## In3NAsSb [Cm], Cm ordering, 56% unlike pairs
LDA results
remark: doubtful: it includes the strain energy of another functional's geometry
energy difference ΔE with respect to the Cm arrangement having 33% dissimilar-atom pairs: -45.51 meV atom⁻¹